DFT results

SOGGA11 gives hexagonal Au6ZnGa (space group P-6m2, no. 187) an electronic density of states near the Fermi level (within about 0.2 eV) of 0.318 states/eV per atom. LAK predicts that hexagonal NbMoSeTe3 (space group P-6m2, no. 187) (-2.25% uniaxial strain along [1-100], other dimensions held) has an electronic density of states near the Fermi level (within about 0.4 eV) of 0.549 states/eV per atom. r2SCAN gives tetragonal FeAlGe (space group P4/nmm, no. 129) an electronic density of states near the Fermi level (within about 0.2 eV) of 0.520 states/eV per atom, an arithmetic mean of the Voigt and Reuss shear moduli of 88.80 GPa, a VRH-averaged elastic modulus E of 221.2 GPa, an elastic stiffness constant C11 of 276.9 GPa, an elastic stiffness constant C12 of 56.80 GPa and an elastic stiffness constant C13 of 83.43 GPa. r2SCAN gives trigonal ordered Zr1.5Ti0.5CSn (space group P3m1, no. 156) an elastic stiffness constant C33 of 254.5 GPa, an elastic stiffness constant C44 of 94.68 GPa, a Poisson's ratio (Voigt–Reuss–Hill average) of 0.232, a polycrystalline longitudinal elastic wave velocity vl of 6.046 km/s, a vt (polycrystal) of 3.571 km/s and a ΘD (elastic) of 455.6 K. PBEsol gives RuGe2 (space group P4/mmm) a formation energy from the elements of -0.2 eV/atom. r2SCAN+D3(BJ) gives AuScBrI3 (space group P1) (remark: doubtful) a mh* (harmonic average over directions) of 1.025 m_e. r2SCAN gives AsS2 (space group P-3m1) an atomic volume of 21 Å3/atom. PBEsol+D3(BJ) predicts that trigonal MgP2O6 (space group P-31m, no. 162) (on the lattice of MgAs2O6) has a calculated smallest valence-to-conduction band gap at the same k-point of 4.082 eV.